DFT results

RPBE gives the Sc$_{15}$Zr$_{21}$B$_4$C$_{36}$ (001) surface (space group Cm, monoclinic) an adsorption energy of intact H$_2$O (RPBE) of -0.46 eV.
r2SCAN gives ScNb3O6 (space group P63/mcm) a Wulff-averaged surface energy of 1.89 J m-2, a largest {hkl} Wulff area fraction of 34 %, a Wulff shape flatness of 1.17, an elongation of the equilibrium crystal habit of 1, an equilibrium morphology sphericity of 0.95 and an E$_f$ of a 5 nm nanoparticle of -2.773 eV/atom.
PBEsol predicts that the Ti$_4$CuAu$_3$ (010) surface (space group Pmm2, orthorhombic) has a surface energy of 1.97 J m-2.
optB86b-vdW predicts that AlS$_2$ (space group P-4m2, tetragonal) has a crystal density of 2.23 g/cm^3, a formation energy ΔE$_{cp}$ relative to the most competing phases of 302 meV per atom and a DOS(E$_F$) of 0.41 per eV per atom.
r2SCAN gives InNb$_2$CS$_2$ (space group R-3m, rhombohedral) a rigidity modulus of 35 GPa and an elastic modulus of 93 GPa.
r2SCAN predicts that the Ta$_2$Pb (001) surface (space group P4/nmm, tetragonal) has a WF of 4.15 eV.
r²SCAN+rVV10 gives LiAsTeO$_6$ (space group P312, trigonal) a calculated energy band gap of 3.49 eV.
r²SCAN+rVV10 gives Hf7Pt8Sn4Sb4 (space group I-4m2) an E$_f$ of -1.00 eV/atom.